TiAl3-type Pd3In (I4/mmm) / SOGGA / D(E) averaged from about 0.2 eV below to about 0.2 eV above E$_{F}$ 0.446 states/eV per atom / mean magnitude of the group velocity on the Fermi surface 5.913 10⁵ m/s